First-principles data

Compound	Space group	System	Theory	Remark	²⁹Si HFC A_xx (principal value of smallest magnitude) [MHz]	²⁹Si A-tensor principal component of second-largest magnitude [MHz]	Largest-magnitude principal value of the ²⁹Si hyperfine tensor [MHz]
diamond cubic Si	Fd-3m	interstitial Sc, charge 0, spin 3/2, about Td symmetry, nucleus: Si with 4 Si at 2.32 to 2.35 Å, 4.82 Å from the atom with the most spin, mean of 4 alike	HSE06 hybrid DFT	the ground state is unsure; sensitive to the k-mesh; the isotropic part lacks core polarization	-6.33	-6.97	-6.97